First-principles data

Al4Te2SeS, 2D sheet by PET-OMAD-S+D3(BJ) (machine-learned potential) (remark: doubtful: the cell and its end members may not have kept one structure) -> E_mix (reference: Al2TeSe and Al2TeS sheets of the same type) -1.324 meV atom⁻¹
Al6Te3SeS2, sheet by MACE-MPA-0 (machine-learned potential) (remark: doubtful: the cell and its end members may not have kept one structure) -> E_mix (reference: Al2TeSe and Al2TeS sheets of the same type) -2.620 meV atom⁻¹